First-principles data

## amorphous SiO<sub>2</sub> with 4.1×10¹⁴ OH/cm², reaction O-H* + O-SiH3* → (O)2SiH2* + H2 (later ligand exchange; following O-H* + SiH3(NiPr2) → O-SiH3* + HNiPr2; the grafted Si is bonded to one O of the surface), cell cross-section 1.45 nm² parallel to the surface
r2SCAN+rVV10 results
remark: one patch of a glass that a learned potential made
length of the new Si-O bond in the product: 1.65 Å
length of the new H-O bond in the product: 0.96 Å

## OH/H-terminated Si(100)-(2×1), one of each per dimer, with all OH groups on the same side of the dimer row, reaction O-H* + SiMe3(NMe2) → O-SiMe3* + HNMe2 (first ligand exchange), cell cross-section 1.18 nm² parallel to the surface
r2SCAN+rVV10 results
length of the new Si-O bond in the product: 1.66 Å

## bare (0001) surface of α-Al<sub>2</sub>O<sub>3</sub>, reaction SiMe3(NMe2) → SiMe3* + NMe2* (dissociative adsorption), cell cross-section 1.37 nm² parallel to the surface
r2SCAN+rVV10 results
length of the new Si-O bond in the product: 1.70 Å
length of the new N-Al bond in the product: 1.81 Å

## (2×1)-reconstructed Si<sub>0.5</sub>Ge<sub>0.5</sub>(100) surface with each dimer atom terminated by one hydrogen atom, etch step (*Ge)2(*GeH)Si(OH) + H2O(g) → (*Ge)2Si(OH)2 + *GeH2 (H2O breaking the Si-Ge dimer bond), fourfold-coordinated Si, initially 1.66 Å from O and 2.39/2.39/2.46 Å from its Ge neighbors, 2.46 Å bond dissociates, 1.22 nm² simulation cell
r2SCAN+rVV10 results
remark: one random arrangement of the alloy
length of the new Si-O bond in the product: 1.64 Å
length of the new Ge-H bond in the product: 1.52 Å

## β-Si3N4(0001) with 6.0 OH and 6.0 NH per nm², reaction OH* + AcOH → OAc* + H2O (AcOH = acetic acid), 1.50 nm² cell
r2SCAN+rVV10 results
remark: the slab has a lower form
length of the new Si-O bond in the product: 1.68 Å

## Cu2O(100) with 5.6 bridging OH per nm² (a model of copper's native oxide), reaction O-H* + Si(nPr)(OMe)3 → O-Si(nPr)(OMe)2* + MeOH (Si(nPr)(OMe)3 = trimethoxy(propyl)silane), 1.43 nm² cell
r2SCAN+rVV10 results
length of the new Si-O bond in the product: 1.62 Å

## amorphous InGaZnO<sub>4</sub> with 6.9×10¹⁴ OH/cm², reaction O-H* + SiMe3(NMe2) → O-SiMe3* + HNMe2 (first ligand exchange), cell cross-section 1.16 nm² parallel to the surface
r2SCAN+rVV10 results
remark: one patch of a glass that a learned potential made
length of the new Si-O bond in the product: 1.67 Å

## amorphous HfO<sub>2</sub> with 6.7 OH per 100 Å² of surface, reaction O-H* + SiH3Me → O-SiH2Me* + H2 (SiH3Me = methylsilane), cell footprint 1.19 nm²
r2SCAN+rVV10 results
remark: one patch of a glass that a learned potential made; other bonds change too
length of the new Si-O bond in the product: 1.68 Å

## 4H-SiC(0001) slab whose top-layer Si atoms are each capped with a single H, etch step (*C)3SiH + H2O(g) → (*C)2SiH(OH) + *CH (H2O breaking the Si-C back bond), computational cell spanning 0.98 nm² in the surface plane
r2SCAN+rVV10 results
remark: on the hexagonally stacked one of this polytype's two terraces
length of the new Si-O bond in the product: 1.66 Å
length of the new C-H bond in the product: 1.08 Å

## hydroxylated rutile SnO<sub>2</sub>(110) at terminal and bridging OH coverages of 4.7 and 4.7 per nm², reaction O-H* + SiMe3(NMe2) → O-SiMe3* + HNMe2 (first ligand exchange), cell cross-section 1.29 nm² parallel to the surface
r2SCAN+rVV10 results
remark: sensitive to the slab's thickness
length of the new Si-O bond in the product: 1.66 Å